First-principles data

At the r2SCAN+rVV10 level, C4H2ClF6N3O [P-1, No. 2] shows a hole mass (at 11° from a) of 25 m_e.
According to r2SCAN meta-GGA, NbFePd4 [Cmmm, No. 65] has a nearest neighbours (Nb–Pd) of 2.68 Å and a nearest neighbours (Fe–Pd) of 2.69 Å.
According to r2SCAN meta-GGA, Y4AuSeS2 [P2/m, No. 10] (remark: metallic, and in good metals electrons carry most of the heat) has a bulk over shear modulus of 2.05, a longitudinal sound speed of 4.65 km/s, a transverse sound speed of 2.53 km/s, a mean sound speed of 2.82 km/s, a Debye temperature of 295 K and a minimum lattice thermal conductivity of 0.67 W/(m K).
According to r2SCAN meta-GGA, YMgAg2 [P6_3/mmc, No. 194] has a volume of 22 Å³ per atom.
According to r2SCAN meta-GGA, BaCuMgSe3 [Cmcm, No. 63] has a permittivity at 633 nm (ε1) of 3.0 and a permittivity at 633 nm (ε2) of 0.55.
According to r2SCAN meta-GGA, CaThV2O8 [I-4m2, No. 119] has an energy above hull of 0.0 meV/atom, a cohesive energy of 6.58 eV/atom, a density of 4.90 g/cm³ and a formation energy with spin-orbit coupling of -3.235 eV/atom.
According to HSE06 hybrid DFT, Ba11W4O23 [P1, No. 1] has a calculated least direct gap of 4.59 eV, a calculated band gap with spin-orbit coupling of 4.55 eV and a calculated least direct gap with spin-orbit coupling of 4.55 eV.
At the r2SCAN meta-GGA level, TiPtZn [P-62m, No. 189] shows a unscreened plasma energy of free electrons of 2.96 eV, a least unscreened plasma energy over polarisations of 2.42 eV, a lowest plasmon of 13.37 eV, a plasmonic quality −ε1/ε2 at 633 nm of 0.01, a sunlight absorbed by an opaque piece of 43 % and a daylight through a 10 nm film of 20 %.